one-shot HSE06 on r2SCAN+rVV10 orbitals and geometries run on freestanding (101)-oriented HfO₂ thin film 8 cation layers thick, cut from the ferroelectric orthorhombic Pca2_1 phase, spontaneous polarization along c, positive termination gains 1 Cl⁻ and negative termination gains 1 H⁺, both per 36 Å² (remark: not checked against measurements; sensitive to the arrangement of H; the k-mesh can miss a band edge) finished: electron affinity (from the bulk band edge, polarization's positive face) = 2.10 eV, electron affinity (from the bulk band edge, polarization's negative face) = 0.71 eV
r2SCAN+rVV10 run on unsupported (112) thin film of I41/amd anatase TiO₂ with a thickness of 8 metal-atom layers, no adsorbates (remark: not checked against measurements; the k-mesh can miss a band edge) finished: electron affinity (from the bulk band edge, mean of both faces) = 5.63 eV
one-shot HSE06 on r2SCAN+rVV10 orbitals and geometries run on free-standing (100) slab of antipolar orthorhombic (Pbca) ZrO₂ with 6 cation layers, indices for (a, b, c) = (10.1, 5.3, 5.1) Å, 2 NH₃(ads) per 27 Å² on each side (remark: not checked against measurements; sensitive to the arrangement of H; the k-mesh can miss a band edge) finished: electron affinity (from the bulk band edge, mean of both faces) = -0.17 eV
r2SCAN+rVV10 run on m-Hf₀.₅Zr₀.₅O₂ (1̄01) slab in vacuum (P21/c, 8 cation layers), alternating Hf and Zr planes, -3% biaxial strain, clean surfaces (remark: not checked against measurements; the k-mesh can miss a band edge) finished: electron affinity (from the bulk band edge, mean of both faces) = 2.64 eV
one-shot HSE06 on r2SCAN+rVV10 orbitals and geometries run on a free-standing (100) film of 6 cation layers cut from rutile (P42/mnm) SnO2, bare (remark: not checked against measurements; a one-shot gap may be too wide; the k-mesh can miss a band edge) finished: electron affinity (mean of both faces) = 6.14 eV, calculated band gap (counting any surface states) = 3.1 eV